First-principles data

YAlF6 [Fm-3m], F-site vacancy by r2SCAN with HSE06 band edges -> E_ZPL (hole capture, initial charge 0) 7.08 eV, Franck–Condon shift for hole capture at charge 0 2.08 eV, mean energy of the phonons coupled to hole capture by a centre of charge 0 56 meV, lower bound on the Huang–Rhys factor S for hole capture in charge state 0 37.2, classical activation barrier to radiationless hole capture at a centre of charge 0 3.00 eV, Eem (radiative h⁺ capture, initial charge 0) 5.00 eV
SrCuSeF [P4/nmm], Cr atom occupying a Cu lattice site, optimal growth conditions for forming the defect by r2SCAN with HSE06 band edges -> formation energy ΔEf with the Fermi level at the center of the bandgap 1.57 eV
Sr2YInS5 [Cmc2_1], (100) facet, Sr2YInS5 termination above Sr2YInS5, from the bulk band edges by HSE06 hybrid DFT -> ionization potential (IP) 5.66 eV
GdNi4P2 [P42/mnm], (211) surface, ending in Ni over NiP by r2SCAN meta-GGA -> isotropic part of the surface stress tensor (positive for tension) 1.5 N/m